Simulation summary

amorphous In-Ga oxide (In:Ga = 1:2), Ga atom (neighbours O at 1.87, 1.88, 1.90, 1.96 and 2.12 Å; nearest metal Ga at 2.93 Å; 2.51 Å from the defect) at interstitial H (charge 0; as H on metal; nearest metals Ga at 2.1 Å, Ga at 2.5 Å, In at 2.5 Å, Ga at 2.6 Å and Ga at 3.1 Å)
functional: r²SCAN
remark: a learned potential made the glass; this form is never the stable one in HSE06
integrated s spin density within the atom's PAW sphere: -0.002 electrons
p spin population ρ_p inside the atom's PAW sphere: -0.003 electrons
d-orbital spin population in the atom's PAW sphere: 0.001 electrons